Calculated properties

At the PBEsol on HSE06 geometries level, a niobium interstitial defect in Si (silicon) (charge 0, spin 1/2, about C3v symmetry, nucleus: Si with 4 Si at 2.35 to 2.48 Å and 1 Nb at 2.74 Å, 2.74 Å from the atom with the most spin, mean of 3 alike) (remark: sensitive to the k-mesh) shows a net unpaired spin inside the atomic Voronoi polyhedron of 0.056 electrons.